Computed values

Crystal; Case; Method; Remark; Result
(2×2)-O/Ru(0001) (0.25 ML, hcp hollow); "N atom (bonded to 2 C and Ti; one of 2 alike) of intact adsorbed Ti(NMe2)4, surface concentration Γ = 0.99 nm⁻²"; r2SCAN ΔSCF on r2SCAN+rVV10 geometries; its lab check passed, but had no case like this; N 1s BE (vs. E_F, one-point calibration to experiment) 398.12 eV
reaction Al(N(CH3)2)2(CH3)* → Al(N(CH3)2)2* + CH3* on Al-terminated γ-TiAl(110); -; harmonic transition-state theory on r2SCAN+rVV10//rev-vdW-DF2; "the same calculation in rev-vdW-DF2 missed its lab check on barriers; the saddle has no imaginary mode on a rigid slab; the slab's lower magnetic state isn't used"; "base-10 logarithm of the forward reaction rate constant in s⁻¹ at 200 °C 5.1; base-10 logarithm of the forward reaction rate constant in s⁻¹ at 300 °C 6.5; base-10 logarithm of the forward reaction rate constant in s⁻¹ at 400 °C 7.5; lg(k_rev/s⁻¹) at 300 °C, site-normalised, unit coverages 8.3; log10 of the reactive sticking probability at 300 °C 0.0"